compound & case & theory & remark & segregation energy from a substitutional site in bulk Ir (negative if bound) [eV] \\
\hline
W segregated at the Σ5 (310)[001] symmetric tilt grain boundary in fcc Ir & substituting for Ir 2.9 Å from the boundary plane, one solute atom per 0.94 nm² & r2SCAN & this method missed its lab check & 0.10 \\
S at the coherent interface of Ir(111) with Ru(0001) & substituting for Ir 3.7 Å from the interface plane, one solute atom per 0.77 nm², matched at 1:1 surface cells, rotated by 0°, Ru strained by 0.5% and 0.5% & r2SCAN & not checked against measurements; an idealized interface, with no sites tried inside the Ru & -0.03 \\